Computed values

Task: estimate the HSE06 result for YFeGa (No. 129) (remark: doubtful: a missing or small moment may come from starting with too little spin, or none).
Answer: density of states within about 0.2 eV of the Fermi energy 0.320 states/eV per atom